## BiVO$_{4}$ (bismuth vanadate) [P4/nbm], (100) surface, 8.4 Å thin film
PBEsol results
surface energy σ: 0.3 J/m^2

## wurtzite gallium arsenide [P6$_{3}$mc], (11$\bar{2}$0) surface, 4.1 Å thin film
RPBE results
remark: doubtful: it includes the strain energy of another functional's geometry
surface energy σ: 0.3 J/m^2
experiment: GaAs (F-43m): surface energy = 0.76 J/m² ((110) face, fracture surface energy)

## bcc indium, (111) surface, 6.4 Å thin film
PBEsol results
surface energy σ: 0.5 J/m^2
experiment: In (I4/mmm): mean surface energy = 0.674 J/m² (high temperature, near melting point)

## CsKTe$_{3}$ [Cmc2$_{1}$], (110) surface, 6.9 Å thin film
PBE results
surface energy σ: 0.1 J/m^2

## S$_{3}$SeZn$_{4}$ [P3m1], (11$\bar{2}$0) surface, 9.6 Å thin film
PET-OMat-S (machine-learned potential) results
surface energy σ: 0.3 J/m^2

## corundum vanadium sesquioxide [R$\bar{3}$c], (0001) surface, 9.5 Å thin film
PBEsol results
surface energy σ: 1.9 J/m^2

## α-cristobalite silica [P4$_{1}$2$_{1}$2], (001) surface, 8.9 Å thin film
r2SCAN results
remark: doubtful: it includes the strain energy of another functional's geometry
surface energy σ: 2.1 J/m^2
experiment: SiO2 (amorphous): mean surface energy = 0.259 J/m² (296 K, surface enthalpy, dried precipitated silica gel, heat of solution calorimetry)

## Mo$_{3}$Sn [P6$_{3}$/mmc], (0001) surface, 7.0 Å thin film
PBEsol results
surface energy σ: 1.7 J/m^2

## MoPt2-type Pt$_{2}$V, (001) surface, 4.2 Å thin film
r2SCAN results
remark: doubtful: it includes the strain energy of another functional's geometry
surface energy σ: 2.5 J/m^2

## ZrGeO4 [I41/a], (001) surface, 7.9 Å film
SevenNet-l3i5 (machine-learned potential) results
surface energy σ: 0.9 J/m^2

## CoPtSi4 [R-3m], (11-20) surface, 3.9 Å film
r2SCAN+rVV10 results
surface energy σ: 1.7 J/m^2

## Hf$_{2}$S (dihafnium sulfide) [P6$_{3}$/mmc], (10$\bar{1}$0) surface, 11.6 Å thin film
PBEsol results
surface energy σ: 2.2 J/m^2

## F$_{6}$FeLiRb$_{2}$ [P$\bar{3}$m1], (11$\bar{2}$0) surface, 12.1 Å thin film
MACE-MPA-0+D3(BJ) (machine-learned potential) results
surface energy σ: 0.5 J/m^2

## rock-salt tin telluride, (001) surface, 9.6 Å thin film
SCAN results
remark: doubtful: it includes the strain energy of another functional's geometry
surface energy σ: 0.2 J/m^2

## TlGaSe2 [I4/mcm], (100) surface, 11.7 Å film
LDA results
surface energy σ: 0.3 J/m^2

## dhcp copper, (0001) surface, 6.3 Å thin film
EAM (force field) results
surface energy σ: 1.2 J/m^2
experiment: Cu (Fm-3m): mean surface energy = 1.7 J/m² (approximate, solid-vapour)